First-principles data

| Compound | Case | Method | Remark | Result |
|---|---|---|---|---|
| amorphous SiO2 with 4.1 OH per nm² | band of the antisymmetric C-H stretch of CH3 bonded to N (the 3rd highest in wavenumber of 3 such; 2 modes per cell) at the reacting site after the step O-H* + O-Hf(C5H5)(NMe2)2* → (O)2Hf(C5H5)(NMe2)* + HNMe2 (earlier: HfCp(NMe2)3 binds at O-H and loses NMe2 as HNMe2), 1.5 nm² cell | GGA-PBEsol | such values missed their lab check in r2SCAN+rVV10; one small patch, and a learned potential made the glass; the product may have lower forms | ω_harm (intensity-weighted mean) 2941 cm-1 |
| otherwise H-covered Si(001)-2×1 | band of the twist of GeH2 bonded to two Si (mixed with the wag of GeH2 bonded to two Si; one mode per cell) at the reacting site before the step Cl* + H* → HCl(g) (with one atom from each of two neighbouring top atoms that aren't dimerised (SiH-Cl and GeH-H); each site atom also has an outer H), 2.4 nm² cell | rev-vdW-DF2 | - | harmonic normal-mode frequency 548 cm-1 |